First-principles data

With HSE06 hybrid DFT, we obtain for MgAl$_{10}$O$_{16}$ [R3m, no. 160] (+1.6% axial strain along [1$\bar{1}$00] at fixed cross-section) a theoretical band gap E$_g$ of 6.43 eV.
With HSE06 hybrid DFT, we obtain for CaMgZnSi2 [I-4m2] (on the lattice of CaAgZnSi2) a theoretical band gap E$_g$ of 0.00 eV.
With HSE06 hybrid DFT, we obtain for zinc hexafluorogermanate (ZnGeF$_6$) [P$\bar{3}$1c, no. 163] a theoretical band gap E$_g$ of 7.05 eV.
Calculations on Mo3Te4 [R-3] with HISS yield a theoretical band gap E$_g$ of 0.00 eV. Experimentally, it has a band gap of 0 eV (hR15, a metal, no gap).
With r2SCAN-L, we obtain for Zr$_3$Ti$_3$Sn$_2$Ga [P$\bar{6}$2m, no. 189] a theoretical band gap E$_g$ of 0.00 eV.
Calculations on Nb$_3$VO$_6$ [P6$_3$22, no. 182] with PBEsol+DMFT yield a theoretical band gap E$_g$ of 0.00 eV.
With HSE06 hybrid DFT, we obtain for K2TeBr4I2 [C2/m] (-2% biaxial strain in the (010) plane) a theoretical band gap E$_g$ of 2.46 eV.
With PBEsol+SOC, we obtain for MnCoC$_2$ [Pm, no. 6] a theoretical band gap E$_g$ of 0.00 eV.